DFT results

Fe7Sn (space group I4/mmm), -3% uniaxial strain along [001] / GGA-PBEsol / energy relative to the unstrained cell: 3.520 meV/atom / uniaxial stress, positive in tension: -2.592 GPa
Sc4PAsBi2 (space group Imma), C2/m order with 62% unlike pairs / GGA-PBEsol / density of states within about 0.4 eV of the Fermi level: 0.272 states/eV per atom / energy relative to the P2/m order with 46% unlike pairs: 48.85 meV/atom
SrNb2O6 (space group P-31m), -2.4% biaxial strain in the (0001) plane / GGA-PBEsol (remark: doubtful) / hole mass (harmonic mean over directions): 4.036 m_e
TiAlO3 (space group Pnma), +4.5% biaxial strain in the (001) plane, other dimensions held / PET-OMat-S (machine-learned potential) / energy relative to the unstrained cell: 47.78 meV/atom / mean in-plane stress, positive in tension: 16.25 GPa
AlB2-type VB2 (space group P6/mmm), -1.6% biaxial strain in the (0001) plane / PET-OMat-S (machine-learned potential) / energy relative to the unstrained cell: 9.204 meV/atom / mean in-plane stress, positive in tension: -11.99 GPa
PbCrF$_4$ (space group C2/m) / r²SCAN / energy of formation: -2.64 eV per atom
WGaI$_6$ (space group F$\bar{4}$3m) / SOGGA / calculated band gap: 0.00 eV
In$_3$GaAl$_3$P$_7$ (space group R3m), biaxial ε$_∥$ = -1%, (0001) plane / MACE-MPA-0 (machine-learned potential) / energy relative to the unstrained cell: 2.441 meV/atom / mean in-plane stress, positive in tension: -1.706 GPa
LaPdPtGe$_2$ (space group I$\bar{4}$m2) / AM05 / energy of formation: -0.89 eV per atom
CaCrMnP2 (space group I-4m2) / r²SCAN (remark: doubtful: it relaxed to a cell whose proportions differ from the given one's by over 8%) / volume: 16.6 Å³ per atom
Mn$_2$ZnGa (space group P4/mmm) / PBEsol+SOC / density of states within about 0.2 eV of the Fermi level: 0.528 states/eV per atom / largest spin moment on one atom: 2.619 μB / largest orbital moment on one atom, in size: 0.014 μB
Rh$_3$NiGa$_2$ (space group P$\bar{3}$m1) / r²SCAN / lattice constant a: 4.208 Å / lattice constant c: 5.156 Å / density: 10.64 g/cm³ / mean distance to the nearest neighbour: 2.543 Å / shortest distance from Rh to its first shell of neighbours: 2.526 Å / longest distance from Rh to its first shell of neighbours: 2.996 Å
CePt$_2$Zn$_3$ (space group P6/mmm) / LDA / density of states within about 0.2 eV of the Fermi level: 1.515 states/eV per atom / spin polarisation near the Fermi level: 49.46 % / largest spin moment on one atom: 0.429 μB
Ca$_3$Y (space group Cmmm) / PET-OMAD-S (machine-learned potential) / volume: 36.9 Å³ per atom
C2H3InClN (space group P21/m), at 0.5 GPa / HSE06+D3 / calculated smallest direct gap: 1.376 eV / hole mass (harmonic mean over directions): 0.222 m_e
Cd$_5$BeSe$_4$Te$_2$ (space group P3m1) / SOGGA / lowest optical phonon at the zone centre (negative if imaginary): 15.95 cm⁻¹